MACE-MPA-0 (machine-learned potential) predicts that Sc6CN2 (space group C2/m) has an energy of formation of -1.05 eV/atom.
rev-vdW-DF2 gives octafluoronaphthalene (C10F8) (+2.4% uniaxial deformation along [010]) a calculated smallest direct gap of 2.993 eV.
MACE-MPA-0 (machine-learned potential) predicts that FeRh2Pt3 (space group P3m1) has a volume of 14.7 Å³/atom.
r²SCAN predicts that Ba2Sc2O5 (space group Pbam) has a median energy of the optical transitions of 8.549 eV.